DFT results

K₂C₄N₄IBr (C2/m) by r²SCAN (remark: doubtful: the cell and its end members may not have kept one structure) -> mixing energy relative to KC₂N₂I and KC₂N₂Br in the C2/m structure 0.748 meV/atom